First-principles data

We ran GGA-PBEsol on ZnCdC2N4 (R-3m) (1 + 1 superlattice) (remark: doubtful) and found that its harmonic mean of the directional hole effective masses is 0.674 m_0.